formula & system & method & remark & bond length Mo-H [Å] & shortest bond length Mo-Mo [Å] & longest bond length Mo-Mo [Å] \\
\hline
clean Mo(110) surface & surface Mo atom (bonded to H and 10 Mo; level with the adsorbate-free surface's top heavy atom) beside reacted AlHMe2 (split into CH3Al (on Mo), H (on Mo) and CH3 (on Mo)), adsorption density 0.89 nm⁻² & r2SCAN+rVV10 & other products may be lower & 2.02 & 2.65 & 3.17 \\